Rb2CdGeS4 (No. 82) by SCAN -> volume 28.3 Å³ per atom